VRh2Pt (space group Ama2), (100) surface, 8.6 Å film; HISS; calculated VBM–CBM gap: 0.00 eV
TlFeS2 (space group C2/m, #12); LDA (remark: not the ground state; doubtful: the cells may be in different spin or electronic states, so their differences needn't come from the stated change); D(E) averaged from about 0.4 eV below to about 0.4 eV above E_F: 0.669 states/eV per atom
Ti2Ag(100) (space group I4/mmm, #139), 5.8 Å thick; EAM (force field); surface energy γ: 1.37 J m-2
Y2Ni4GaGe3 (space group P-4m2, #115); HSE06; D(E) averaged from about 0.4 eV below to about 0.4 eV above E_F: 0.425 states/eV per atom
V5S4 (space group I4/m, #87), Ag_V center (12-fold site), 1-in-15 replacement; rev-vdW-DF2 (remark: doubtful: it includes the strain energy of another functional's geometry); substitutional energy: 3.20 eV
RhNiP (space group P-62m); r²SCAN+rVV10; D(E) averaged from about 0.2 eV below to about 0.2 eV above E_F: 0.429 states/eV per atom
Mg6InAl (space group P4/mmm), Ag substituting for Mg (next to 2 Al, 2 In and 8 Mg), 4.17% Ag; WC; D(E) averaged from about 0.4 eV below to about 0.4 eV above E_F: 0.398 states/eV per atom
ScZn2Ga (space group P4/mmm, #123); PBEsol+SOC; D(E) averaged from about 0.4 eV below to about 0.4 eV above E_F: 0.554 states/eV per atom